DFT-r2SCAN predicts that LiAcSi (P63/mmc) has a wavelength (dip in reflectance) of 440 nm and a reflectance (dip in reflectance) of 33 %. DFT-r2SCAN predicts that AgMnS2 (P63/mmc) has a mean Bader charge (Ag) of 0.33 e, a mean Bader charge (Mn) of 1.35 e and a mean Bader charge (S) of -0.84 e. r2SCAN+rVV10 gives PuSeBr (Pmmn) an electron mass within layers of 4.6 m_e, an electron density of states mass of 11 m_e, an effective density of conduction states at 300 K of 8.8e+20 per cm³, a distance to the next conduction band of its spin of 0.00 eV, a hole mass of 28 m_e and a hole mass within layers of 19 m_e. DFT-r2SCAN gives Dy4FeGa12 (Im-3m) an energy of formation of -0.57 eV per atom.